* C₂CaMn₂ (Fddd, No. 70), antiferromagnetic order between adjacent (010) planes: DFT (PBEsol) mass density 5.133 g/cm^3, mean distance to the closest neighbouring atom 2.042 Å
* MnB (Cmcm), -0.8% biaxial strain in the (010) plane: DFT (PBEsol) longest Mn bond length in the first coordination shell 2.182 Å, (010) out-of-plane strain 0.497 %